Calculated properties

NaErP2S6 (space group P-1, no. 2); r2SCAN meta-GGA; field gradient Vzz (Na): 0.69 ×10²¹ V/m²; field gradient's asymmetry (Na): 0.71; quadrupole coupling size (Na): 1.73 MHz; highest NQR line (Na): 0.935 MHz
PdPtCuAg (space group R3m, no. 160); r2SCAN meta-GGA; permittivity at 633 nm (ε1): -7.6; permittivity at 633 nm (ε2): 18
Fr2NaMo3F12 (space group R-3m); r²SCAN+U; electron density of states mass: 0.38 m_e; effective density of conduction states at 300 K: 5.8e+18 per cm³; distance to the next conduction band of its spin: 0.17 eV; distance to the conduction bottom of the other spin: 0.08 eV; hole mass: 7.0 m_e; hole density of states mass: 9.6 m_e
Ni4(PO4)3 (space group I-42d, no. 122); r²SCAN+U; states at the Fermi level: 0.36 per eV per atom